Simulation summary

[Hg(C2H7NO)(H2O)3]2+ cation in aqueous media, roughly trigonal bipyramidal, singlet, ligand bound by 1 alcohol OH and 1 amine N, protonated at coordinated alcohol O; ligand, in any protonation state: ethanolamine by ωB97M-V/SMD//B3LYP-D4 with no outer waters -> Wiberg bond index between Hg and the amine N of the ligand 0.40, Wiberg bond order from Hg to the ligand's alcohol OH 0.03, WBI_min(Hg–OH2) 0.09, maximum Hg–OH₂ Wiberg bond index 0.16